Computed values

At the DD-PBE0 level, self-trapped holes (a peroxide at charge +2) in amorphous InGaZnO4 (cooled at 270 K/ps) (on atoms within a few Å of an O site at the top of the valence band, originally bonded to Zn at 1.94 Å, Zn at 1.99 Å, Zn at 2.00 Å, In at 2.22 Å) (remark: a learned potential made the glass; not checked against measurements, and a related check on crystals missed; a single hole may be bound too weakly; one site in one model; includes a lasting rearrangement of the glass) shows an E_CBM - E(+2/+1) of 1.41 eV, an E_CBM - E(+1/0) of 1.97 eV, an E(+2/+1) - E_VBM of 2.18 eV and an E(+1/0) - E_VBM of 1.61 eV.
At the harmonic transition-state theory on rev-vdW-DF2 level, the reaction Al(N(CH3)2)* → Al* + N(CH3)2* on Al-terminated D023-ZrAl3(110) (remark: this method missed its lab check on barriers; the barrier may be too low, as DFT didn't follow the whole path) shows a lg(k_fwd/s⁻¹) at 200 °C of 7.8, a lg(k_fwd/s⁻¹) at 300 °C of 8.9, a lg(k_fwd/s⁻¹) at 400 °C of 9.6 and a log10 kb (s⁻¹ per site, unit coverages) at 300 °C of 3.4.
According to LDA on r2SCAN+rVV10 geometries, a free-standing slab model of the anatase (I41/amd) TiO₂ (101) surface containing 6 cation layers (2×1 cell, bare, 1 Ce_Ti per 39 Å² cell, dopants in the outermost cation layer) (remark: the same calculation in r2SCAN+rVV10 missed its lab check) has a Ce segregation energy relative to the film centre, negative when favourable of -0.921 eV per Ce.
According to DFT (r2SCAN), Pt₂Si in I4/mmm ([001] tensile deformation with full transverse and shear relaxation) (remark: past the first instability in r2SCAN) has an ε_trans (⊥ load, ⊥ [100]) at ε_axial = +32.5% of -6.0 %, an ε_trans (⊥ load, ⊥ [100]) at ε_axial = +35% of -6.3 %, an ε_trans (⊥ load, ⊥ [100]) at ε_axial = +37.5% of -6.6 %, an ε_trans (⊥ load, ⊥ [100]) at ε_axial = +40% of -6.8 %, an ε_trans (⊥ load, ⊥ [100]) at ε_axial = +42.5% of -7.0 % and an ε_trans (⊥ load, ⊥ [100]) at ε_axial = +45% of -7.2 %.
At the B3LYP-D4/C-PCM level, the third intermediate in the aqueous cleavage of the Ge-O bond of Ge(OH)F2-OSiH3 (a cluster model of SiGe's oxide) by HF (3 further explicit waters, etchant at 1 mol/L, associative path; at this point: adduct) shows a Ge–O(leaving group) distance of 2.023 Å.
According to HISS, an As dangling bond (backed by one Al, one Ga and one In) with added Cl near the interface of Al₂O₃ on As-terminated In₀.₅Ga₀.₅As(001) (distance from interface 1 1.1 Å, within In₀.₅Ga₀.₅As, upper (001) face ending in As and adjoining Al₂O₃) (remark: one site in one model; the site was built around H, so may be tight; a lower structure may be missing; the passivant doesn't stay bonded at the defect; the defect moves or rebonds away from this site; not checked against measurements) has a final-minus-initial energy of the passivation reaction, exchanging atoms with molecular Cl₂, at EF = Ev + Eg/2 of In₀.₅Ga₀.₅As of -2.13 eV and a reaction energy for defect + HCl → passivated defect + 1/2 H₂ (negative if exothermic), Fermi level at midgap of In₀.₅Ga₀.₅As of -1.11 eV.
At the DD-PBE0 + transition-state theory with r2SCAN prefactors level, a single N₂ molecule in an interstitial position in amorphous 1:2 In-Zn oxide (mean across sites adjacent to voids) (remark: a learned potential made the glass; not checked against measurements; a lower hop is often missed; one hop doesn't show how mobile it is) shows a lg of the lowest-barrier N₂ hop rate in s⁻¹ at 100 °C and charge 0 of -9.7, a lg of the lowest-barrier N₂ hop rate in s⁻¹ at 250 °C and charge 0 of -3.1 and a lg of the lowest-barrier N₂ hop rate in s⁻¹ at 400 °C and charge 0 of 0.5.
At the r2SCAN+rVV10 on rev-vdW-DF2 geometries level, an ordered monolayer of the carboxylic acid C19H38O2 (R-COOH → RCOO* + ½ H2, R = octadecyl) on bare Ta(110) (5.21 molecules per nm², 2 per cell) (remark: this kind of calculation missed its lab check; such changes were mostly too negative; a carboxylate has bent over, and binds through its carbon too) shows a ΔWF upon coating of -1.54 eV.